* (100) face of TiN with no adsorbed species, one impact of a neutral 50 eV Ar atom, normal impact, 0.1 Å off the highest Ti site, straight-line path 0.10 Å from an Ti 0.2 Å beneath the top and 0.10 Å from an N 2.2 Å beneath the top, slab temperature 0 K, depth zero at the host's top atom, positive beneath and negative above it: r2SCAN molecular dynamics (remark: one trajectory, not a mean) projectile depth position (t = 30.2 fs) -0.99 Å, projectile depth position (t = 46.9 fs) -1.61 Å, projectile depth position (t = 61.9 fs) -2.24 Å, projectile depth position (t = 75.8 fs) -2.84 Å, projectile depth position (t = 90.8 fs) -3.50 Å, projectile depth position (t = 106.1 fs) -4.16 Å
* bare amorphous InGaZnO4, one impact of a neutral 5 eV Cl atom, incident along the normal, aimed at a point 0.1 Å from the highest In atom, on a line that passes 1.69 Å from O at the top and 0.10 Å from In 1.2 Å below the top, slab at 0 K, depths below the host's highest atom, negative above it: r2SCAN molecular dynamics (remark: one trajectory, not a mean; a learned potential made the glass) projectile depth position (t = 1.3 fs) -2.93 Å, projectile depth position (t = 13.1 fs) -2.30 Å, projectile depth position (t = 24.6 fs) -1.67 Å, projectile depth position (t = 36.4 fs) -1.04 Å, projectile depth position (t = 47.5 fs) -0.66 Å, projectile depth position (t = 64.3 fs) -0.93 Å